First-principles data

According to r²SCAN, the (001) face of GeS2 (germanium disulfide) (P21/c) has a surface energy γ of 0.0 J/m^2.
According to GGA-PBEsol, PbMoTaHf (C2/m) has an atomic volume of 21 A^3/atom.
At the r²SCAN+rVV10 level, Sr5Pt2CuAgSb4Cl2 (P3m1) (remark: with most of the surface rearranged) shows a crystal elongation from the Wulff construction of 1, a flatness of the Wulff polyhedron of 1.67, a fraction of the Wulff shape covered by the predominant {hkl} family of 32 %, a weighted surface energy of the Wulff shape of 0.53 J/m^2, a formation energy of a 5 nm nanoparticle of -1.042 eV/atom and a Wulff crystal sphericity of 0.89.
According to r²SCANh, Ta7La7NaIO32 (P1) has an atomic volume of 14 A^3/atom.
According to r²SCAN, OsRu2W (Cmcm) has a spin polarization of the current (negative for minority spin) of 0.00 %, a min. plasma freq. over all directions of 4.86 eV, a max. eigenvalue of the ωp tensor of 7.01 eV, a product of bulk resistivity and electron mean free path of 7.3 10⁻¹⁶ Ω m², a ρλ along the best axis of 4.7 10⁻¹⁶ Ω m² and a resistivity times electron mean free path along the axis where the product is largest of 10.2 10⁻¹⁶ Ω m².
According to r²SCAN+U+rVV10, the (10-1) face of MoVCuO6 (C2/m) has a surface energy γ of 0.7 J/m^2.
According to r²SCAN, the (010) face of Tm3Al5O12 (thulium aluminum garnet) (Pm) has a surface energy γ of 1.7 J/m^2.
At the RPBE level, Au2Ta (I4/mmm) (compare: mixture) shows a GGA-RPBE atomic volume of 18.18 A^3/atom and a formation energy computed using the RPBE functional of -0.072 eV/atom.
According to r²SCAN, GaHfTe (P4/nmm) has an atomic volume of 21 A^3/atom.
At the r²SCAN level, Ga4RhSr (Pmma) shows a ρ of 6.71 g/cm³, a decomposition energy (negative if stable) of 41 meV per atom, a crystal binding energy relative to isolated atoms of 3.66 eV/atom and a density of states at the Fermi level of 0.27 per eV per atom.
At the GGA-PBEsol level, AuTa3C2 (P63/mmc) shows a formation energy from the elements of -0.5 eV/atom.
At the r²SCAN+rVV10 level, VCd28Li3Se32 (P-42m) shows a ρ of 5.37 g/cm³, a decomposition energy (negative if stable) of 38 meV per atom and a crystal binding energy relative to isolated atoms of 2.82 eV/atom.